With r2SCAN+rVV10, we obtain for a Cl atom (bonded to 4 Cu of the surface) of reacted SiH2Cl2 (split into ClH2Si (on Cu) and Cl (on Cu)) on bare Cu(100) (coverage 0.99 per nm²) (remark: other products may be lower) a shortest bond length Cl-Cu (to the surface) of 2.43 Å, a longest bond length Cl-Cu (to the surface) of 2.49 Å and a height above the adsorbate-free surface's top heavy atom of 1.7 Å.